Computed values

With HSE, we obtain for a C_Si-C_Si pair in β-trisilicon tetranitride (No. 176) (net spin 0 μB at charge 0 and 1 μB at charge -1, in a metastable form at charge -1) (remark: one charge is never the lowest (negative U); the pair isn't bound at some charges; such values missed their lab check) a lattice relaxation energy in charge state 0, starting from the relaxed structure of charge state -1 of 1.09 eV, a dimensionless Huang–Rhys coupling constant S for the defect relaxing in charge state 0 from its charge -1 geometry of 12, an energy of the effective phonon mode at charge 0, 1D configuration coordinate for the 0/-1 transition of 89 meV, a lattice relaxation energy in charge state -1, starting from the relaxed structure of charge state 0 of 0.78 eV, a dimensionless Huang–Rhys coupling constant S for the defect relaxing in charge state -1 from its charge 0 geometry of 9.1 and an energy of the effective phonon mode at charge -1, 1D configuration coordinate for the 0/-1 transition of 76 meV.
Calculations on a single Nb adatom on the Zr(0001) surface with GGA-PBEsol yield an energy change on exchange with a surface atom of -1.037 eV.
Calculations on perovskite BaTiO₃ with 4 Ba replaced by Ca and 4 Ti by Hf in a supercell of 8 formula units (one quasi-random cell, stress-free, space group P1, pseudocubic axes a ≤ b ≤ c) with PBEsol on r2SCAN+rVV10 geometries (remark: not checked against measurements) yield an average BEC of O along a of -2.90 e, an average Born dynamical charge of O along b of -2.88 e and a Born effective charge along c averaged over all O ions of -2.73 e.
Calculations on tetragonal (P4mm) PbZr₀.₅Ti₀.₅O₃(001) sandwiched between short-circuited Cu(001) electrodes (16 cation planes thick, ending in (Zr,Ti)O2 below and PbO above, ordered alloy, fcc Cu strained to fit the film, single domain, polarized toward the top interface, planes counted from the interface that the polarization points away from) with r2SCAN+rVV10 (remark: not checked against measurements) yield a Fermi-level density of states of cation layer 1 of 0.026 per eV per cation, a Fermi-level density of states of cation layer 2 of 0.0058 per eV per cation, a Fermi-level density of states of cation layer 3 of 0.0017 per eV per cation, a Fermi-level density of states of cation layer 4 of 9.1e-05 per eV per cation, a Fermi-level density of states of cation layer 5 of 5.8e-05 per eV per cation and a Fermi-level density of states of cation layer 6 of 2.4e-06 per eV per cation.
Calculations on a Ga_Al-Si_Al pair in theta-aluminum(III) oxide (in its lowest form at each charge) with HSE (remark: not checked against measurements) yield a (+/−) defect level above the top of the valence band of 5.81 eV, a pressure coefficient of the energy separation from the VBM up to the (+1/-1) level of 18 meV/GPa and a pressure coefficient of EC − ε(+1/-1) of 27 meV/GPa.
With optB86b-vdW on r2SCAN geometries, we obtain for vacancy-mediated K diffusion in TaN (tantalum(III) nitride) (No. 189) (on Ta's site, paired with a vacancy of Ta) (remark: not checked against measurements; may not be converged with the cell's size) an Eb(solute–vacancy), with Eb > 0 for attraction of 1.01 eV.
With r2SCAN ΔSCF on r2SCAN+rVV10 geometries, we obtain for a C atom (bonded to H and 2 C; one of 3 alike) of intact adsorbed phenol on adsorbate-free Si(100) with buckled Si-Si dimers in a p(2×2) arrangement (coverage 0.85 per nm²) a C 1s binding energy (referenced to the vacuum level of the adsorbate-free surface, calibrated to one measured line) of 289.14 eV.
With binary-encounter-Bethe (BEB) theory on G0W0 levels//ωB97X-D3(BJ), we obtain for gaseous AlHPh (name: hydrido(phenyl)aluminium) (remark: not checked against measurements) a total ionization cross section at an incident electron energy of 50 eV of 17.8 Å², a total ionization cross section at an incident electron energy of 70 eV of 18.2 Å², a total ionization cross section at an incident electron energy of 100 eV of 17.2 Å², a total ionization cross section at an incident electron energy of 200 eV of 13.2 Å², a total ionization cross section at an incident electron energy of 500 eV of 7.56 Å² and a total ionization cross section at an incident electron energy of 1000 eV of 4.53 Å².
With ωB97M-V//PBE0-D3(BJ), we obtain for the gas-phase reaction AlMeCl2(NCMe) → AlMeCl2 + MeCN (NCMe: acetonitrile) (remark: this method missed its lab check) a reaction Gibbs energy, ΔrG, at T = 500 K and p = 1 bar of 23 kJ mol⁻¹ and a reaction Gibbs energy, ΔrG, at T = 700 K and p = 1 bar of -7 kJ mol⁻¹.
Calculations on one O atom captured by the N monovacancy in titanium tantalum nitride (TiTaN₂) (No. 141) (O next to 3 Ta and 3 Ti and 2 N, including the vacancy's formation, O taken from H2O with release of H2, removed N referred to the pure element) with r2SCAN+rVV10 on rescaled r2SCAN geometries (remark: not checked against measurements; the real crystal is probably full of vacancies, unlike this ideal one) yield a solution energy E_sol excluding zero-point energy of 1.08 eV and an energy of solution corrected for zero-point vibrations using r2SCAN frequencies of 0.83 eV.
With GGA-PBEsol, we obtain for ZrO₂:(Ca,Ta) in the polar Pca2₁ phase, on 6.25% and 12.5% of cation sites respectively (stress-free, one quasi-random Zr26Ta4Ca2O64 cell, lowest unconstrained path found for polarization reversal in 32 formula units) (remark: not checked against measurements) a ΔEsw (switching barrier) of 24.2 meV per formula unit.
With HSE, we obtain for In_P close to the Al₂O₃–InP(001) interface, InP In-terminated (4.7 Å into the InP from interface 2, the lower cation-terminated (001) face of InP against Al2O3, at a site bonded to 4 In) (remark: one site in one model; includes a wider rearrangement of the stack; not converged with the cell's size; this method missed its lab check) an effective correlation energy U for defect charge q = +3 of 0.12 eV and an effective correlation energy U for defect charge q = +2 of 0.16 eV.
With r2SCAN-D4//rev-vdW-DF2, we obtain for the sublimation Ti2(C5Me5)2F6(s) → Ti2(C5Me5)2F6(g) (molecular crystal, space group P21/c, 6 formula units per primitive cell) (remark: the same calculation in rev-vdW-DF2 missed its lab check on differences between like compounds) a sublimation energy at 0 K without ZPE of 129.4 kJ mol⁻¹, an enthalpy of sublimation at 298 K, estimated as the static sublimation energy minus 2RT of 124.4 kJ mol⁻¹ and a change in D4 dispersion energy on sublimation (static, gas minus crystal) of 77.2 kJ mol⁻¹.
With r2SCAN-D4/SMD//B3LYP-D4 with no outer waters, we obtain for [Ir(H₂O)₆]^3+ + C₃H₄N₂ <=> [Ir(C₃H₄N₂)(H₂O)₅]^3+ + H₂O (aqueous) (ligand, in any protonation state: pyrazole) (remark: the same calculation in ωB97M-V/SMD missed its lab check; the method's mean absolute error on like measurements is 10.1 log units) a log stability constant (log₁₀ K) at 25 °C of 12.8.
With r2SCAN+rVV10, we obtain for the band of the rock of CH3 bonded to Si (mixed with the antisymmetric Si-C stretch of CH3 bonded to Si; the 2nd highest in wavenumber of 3 such; 2 modes per cell) at the reacting site after the step SiMe3(NMe2) → SiMe3* + NMe2* on clean germanium (100) surface with p(2×2) dimer buckling (1.3 nm² cell) (remark: the product may have lower forms) an intensity-weighted mean harmonic frequency of 748 cm-1.
Calculations on the aqueous cleavage of the Si-O bond of Si(CH3)F2-OSiH3 (a cluster model of a low-k organosilicate) by acid hydrolysis with H3O⁺ (3 further explicit waters, etchant at 1 mol/L, an alternative to the lowest path found, associative path) with DLPNO-CCSD(T)/CBS//B3LYP-D4 plus ωB97M-V/SMD solvation (remark: this method missed its lab check; probably too high, as the hydronium must stay beside the bond) yield a ΔG‡(25 °C, largest rise from reactants or any earlier minimum) of 110.8 kJ mol⁻¹.
Calculations on the reaction of Nb(CH₃)₃Cl₂ with HCOOH to form Nb(HCOO)(CH₃)₃Cl and HCl in the gas phase with CCSD(T)//ωB97X-D3(BJ) (remark: the same calculation in ωB97M-V missed its lab check on activation energies; the saddle lies below the separated products; its basis overbinds saddles with such heavy atoms, so the barrier is probably too low) yield an activation enthalpy at 298 K relative to the separated reactants on the singlet surface of 4.5 kJ mol⁻¹.
Calculations on the reaction CpIn(g) + N₂H₄(g) → In(NH₂NH)(g) + C5H6(g) with ωB97M-V//ωB97X-D3(BJ) yield a ΔH_rxn at 298 K of 109.8 kJ mol⁻¹, a Gibbs free energy of the products relative to the reactants at 100 °C and 1 bar of 100.9 kJ mol⁻¹, a Gibbs free energy of the products relative to the reactants at 200 °C and 1 bar of 98.5 kJ mol⁻¹, a Gibbs free energy of the products relative to the reactants at 300 °C and 1 bar of 96.1 kJ mol⁻¹ and a Gibbs free energy of the products relative to the reactants at 400 °C and 1 bar of 93.7 kJ mol⁻¹.
Calculations on an O atom (bonded to 1 In and 2 Zn; 2.84 Å from the defect) at an O vacancy with one H 2.7 Å away (charge -1; as H on metal; the missing O was bonded to 1 In and 3 Zn; the metals nearest to the vacant site are Zn at 1.6 Å, Zn at 1.8 Å, In at 2.0 Å, Zn at 2.2 Å and Zn at 3.1 Å) in amorphous In-Ga-Zn oxide (In:Ga:Zn = 5:1:6) with r²SCAN (remark: such values missed their lab check; a learned potential made the glass; it may ionize in a larger cell; metals trap two of the electrons, and in HSE06 such forms are almost never as stable as charge +1) yield a ¹⁷O C_Q of -3.37 MHz and a ηQ of 0.83.
Calculations on Al on Ge's site next to a vacancy of O in rutile GeO2 (P42/mnm) (charge 0, spin 1/2, about C2v symmetry, nucleus: O with 3 Ge at 1.87 to 1.93 Å, 1.87 Å from the atom with the most spin) with HSE (remark: this charge is never the stable one) yield an isotropic hyperfine interaction with the oxygen-17 nucleus of -164 MHz, an A_dip(¹⁷O) (A∥ = A_iso + 2A_dip) of -16.1 MHz, an eQV_zz/h at the ¹⁷O nucleus of 9.01 MHz, a quadrupolar asymmetry parameter ηQ of 0.03, a N↑ − N↓ in the atom's Voronoi cell of 0.108 electrons and an integrated s spin density inside the atomic PAW sphere of 0.018 electrons.
Calculations on a suspended (0001)-oriented film, 0.71 nm in thickness, of WC (tungsten monocarbide) (No. 187) (5 atomic layers, both faces W-terminated, with 6.8 H atoms/nm² adsorbed in an ordered layer on the top face, 300 K, current along [1-100]) with RPBE on rescaled r2SCAN geometries (remark: not checked against measurements) yield a G_ball/W (ΔEF = -0.2 eV) of 5.33 G₀/nm, a G_ball/W (ΔEF = -0.1 eV) of 5.96 G₀/nm, a G_ball/W (ΔEF = +0.1 eV) of 6.17 G₀/nm and a G_ball/W (ΔEF = +0.2 eV) of 5.56 G₀/nm.
Calculations on Zn/GaN(10-10) (single adatom, bare surface) (unreacted with the surface) with HSE06+D3(BJ)//r2SCAN+rVV10 (remark: the same calculation in r2SCAN+rVV10 missed its lab check) yield an adatom binding energy Eb, free-atom reference (positive = bound) of 1.10 eV.
With GGA-PBEsol, we obtain for a suspended (0001)-oriented film, 1.19 nm in thickness, of Co (cobalt metal) (No. 194) (6 atomic layers, with 9.6 F atoms/nm² adsorbed in an ordered layer on the top face) (remark: not checked against measurements) an adsorption energy per F atom relative to ½ F₂ (negative = bound, no ZPE) of -3.07 eV.
Calculations on a Mo_Ni center in Ni₂Si (dinickel silicide) (No. 62) (the lowest of the inequivalent sites) with optB86b-vdW on r2SCAN geometries (remark: not checked against measurements) yield a solution energy of Mo relative to bulk Mo and bulk Ni of 0.93 eV.
With rev-vdW-DF2, we obtain for the band of the rock of CH3 bonded to In (mixed with the motion of the slab's own bonds; 3 modes per cell) at the reacting site after the step O-SiMe3* + InMe3 → O-InMe2* + SiMe4 (earlier: SiMe3(NMe2) binds at O-H and loses NMe2 as HNMe2) on α-cristobalite SiO2(101) with 4.9 single silanols per nm² (1.6 nm² cell) (remark: not checked against measurements; the product may have lower forms; less sure, as it couples to atoms that were held) an integrated IR absorption intensity per cell, polarised along the surface normal of 53 km/mol.
With r2SCAN+rVV10, we obtain for the clean GaAs(110) surface with an adsorbed Zn_5 cluster (lowest flat-lying form) (remark: the flat form isn't level) a shortest Zn-Zn internuclear distance in the cluster of 2.37 Å, a closest contact with a surface Ga atom of 2.42 Å, a net Bader charge of the cluster of 0.84 e, a net Hirshfeld spin moment of the cluster of 0.0 μB and a binding energy of the cluster to the surface, relative to the free cluster in the same frozen geometry (positive if bound) of 4.92 eV.
Calculations on an H atom (neighbours In at 1.98 Å (which has 5 O), In at 2.08 Å (4 O); nearest O at 2.63 and 2.67 Å) at an O vacancy holding two H (charge +2; as one H on metal and a hydroxyl; the missing O was bonded to 3 In and 1 Zn; nearest metals In at 2.1 Å, In at 2.1 Å, In at 2.6 Å, Zn at 2.9 Å and In at 3.2 Å) in amorphous In-Zn oxide (In:Zn = 2:1) with r²SCAN (remark: such values missed their lab check, which had only other elements; a learned potential made the glass) yield a ²H NMR quadrupolar coupling parameter C_Q of 0.028 MHz and a ηQ of 0.59.
With B2GP-PLYP-D3(BJ)//ωB97X-D3(BJ), we obtain for the gas-phase dissociative electron attachment e⁻ + Co(CO)2(NO)(py) → Co(CO)2(py) + NO⁻ (py: pyridine) (remark: not checked against measurements; spin-contaminated) a thermochemical threshold at 0 K of 2.04 eV.
Calculations on the reaction CoCp(CO)2 → Co(C5H5)(CO)* + CO* (dissociative adsorption) on clean (111) surface of Ag (1.15 nm² cell) with transition-state theory on r2SCAN+rVV10 (remark: this method missed its lab check on barriers) yield a log10 of the reaction rate per free site in s⁻¹ from the gas at 1 Torr and 100 °C of 2.0, a log10 of the reaction rate per free site in s⁻¹ from the gas at 1 Torr and 200 °C of 1.8, a log10 of the reaction rate per free site in s⁻¹ from the gas at 1 Torr and 300 °C of 1.8, a log10 of the reaction rate per free site in s⁻¹ from the gas at 1 Torr and 400 °C of 1.7, a log k (base 10, s⁻¹) referenced to the adsorbed state, T = 100 °C of 4.1 and a log k (base 10, s⁻¹) referenced to the adsorbed state, T = 200 °C of 6.0.
With r²SCAN, we obtain for an O atom (bonded to 1 Ga and 3 Zn; 2.76 Å from the defect) at an O vacancy holding two H (charge 0; as two H on metals; the missing O was bonded to 1 Ga and 3 Zn; nearest metals Ga at 1.6 Å, Zn at 2.1 Å, Zn at 2.2 Å, Zn at 2.7 Å and Zn at 3.4 Å) in amorphous multicomponent oxide with In, Ga and Zn cations in a mole ratio of 1:3:6 (remark: not checked against measurements; a learned potential made the glass; with the core hole its sign may differ) an initial-state O 1s core-level binding energy shift relative to the O average in the defect-free film of 0.55 eV and an initial-state chemical shift of the O 1s XPS binding energy from the same atom's defect-free value of 0.25 eV.
With GGA-PBEsol, we obtain for anatase TiO2 with 1 Gd for Ti and 1 Ta for Ti in 16 formula units (lowest arrangement found, stress-free, space group P1, the ideal anatase cell's axes a ≤ b) (remark: the same calculation in r2SCAN+rVV10 missed its lab check; the cell is polar, so this may be a frozen ferroelectric's response) a soft-mode frequency along the a axis of 239 cm-1, a polar soft-mode frequency ωSM along b of 228 cm-1, a soft-mode frequency along the c axis of 367 cm-1, an a-axis soft-mode contribution normalized to the a-axis ionic dielectric constant of 0.12, a soft-mode fraction of the ionic dielectric constant along b of 0.28 and a proportion of the ionic dielectric response along c arising from the soft phonon of 0.10.
With PBEsol on rescaled r2SCAN geometries, we obtain for cleavage fracture on a (100) plane decorated with Ga_Mo substitutional defects in Mo (molybdenum) (No. 229) (2.52 Ga per nm² or 1 per 4 primitive cells of the plane, neutral cell, cut between atomic planes 1.58 Å apart) (remark: not checked against measurements; may be of another magnetic state) an energy per unit cross-sectional area to cleave into two relaxed surfaces of 6.33 J/m2.